Compound; Case; Theory; Remark; Theoretical gap of the cell at Γ (before the molecule comes) [eV]; Theoretical gap of the cell at Γ (with the molecule beside it, before it reacts) [eV]; Theoretical gap of the cell at Γ (in the product) [eV]
hydrogenated amorphous silicon carbide (SiC:H) with 42% H (modelled as Si40C44H60); reaction Si-C + HBr → Si-Br + H-C of one molecule with one Si-C bond, at one 1.92 Å bond picked as typical, with the attacked Si bonded to 4 C, and the leaving C to 2 H and 2 Si at angles of 103°, 109° and 120° to the bond; PBE0-D3(BJ) on r²SCAN+rVV10 geometries; the glass is a bond-switching model; 4.47; 4.46; 4.09